Crystal  Symmetry  Method  Shear modulus [GPa]  Young's modulus of elasticity [GPa]
Ag2GaAlS4  I-4, No. 82  r2SCAN  20  55